Simulation summary

When red copper oxide (R-3m) (+2.4% uniaxial strain along [1-100]) is calculated with DFT-PBEsol (remark: without LO-TO splitting), the highest phonon wavenumber at q = 0 (without LO–TO splitting) is 690 cm⁻¹. When unstrained Cu2O (Pn-3m) is measured, the highest zone-centre phonon is 79 meV (Γ4- (Γ15-) mode).

When InGaAl2As2Sb2 (Pm) (+2.4% biaxial strain in the (001) plane, other dimensions held) is calculated with DFT-r2SCAN, the mean NN distance is 2.596 Å, the shortest center-to-vertex distance in the Al coordination polyhedron is 2.510 Å and the longest center-to-vertex distance in the Al coordination polyhedron is 2.671 Å.

When HfSi2O6 (C222) (-0.8% biaxial strain in the (100) plane) is calculated with DFT-PBEsol, the conduction-band effective mass is 0.56 m_0.

We ran revPBE on Ru2CoNiSi8 (C2/m) (+2% biaxial strain in the (001) plane) and found that its calculated E_gap is 0.00 eV.

We ran DFT-PBE on CsNbWO6 (Imma) (+4.5% biaxial strain in the (100) plane) and found that its average volume per atom is 17.2 Å3/atom.

When GeV2O4 (I212121) is calculated with PBE+U, the maximum local spin moment is 2.670 μ_B.

When Ir2Cu (I4/mcm) is calculated with LDA (VWN), the calculated E_gap is 0.00 eV.

When TiNiSi4 (R-3m) (-1% uniaxial strain along [11-20]) is calculated with DFT (LDA), the average volume per atom is 14.1 Å3/atom.

When HfZrNbN3 (I4mm) (+1.6% biaxial strain in the (001) plane) is calculated with PET-MAD-S 1.6 (machine-learned potential), the strain energy is 10.19 meV/atom and the mean in-plane normal stress in the tension-positive convention is 8.409 GPa.

We ran DFT-PBEsol on CoMo3 (R-3m) (remark: not the ground state) and found that its magnetic moment is 0.00 Bohr magnetons per atom.

We ran DFT (LDA) on a 2D sheet of NbSnSe4 and found that its mean NN distance is 2.596 Å, its height difference Δz between the highest and lowest atoms is 3.142 Å, its a is 3.516 Å, its lattice parameter b is 6.724 Å and its ⟨d⟩ from the Nb site to its 6 NNs is 2.578 Å.

We ran DFT (LDA) on Cd3SeTe2 (P3m1) and found that its average volume per atom is 30.6 Å3/atom.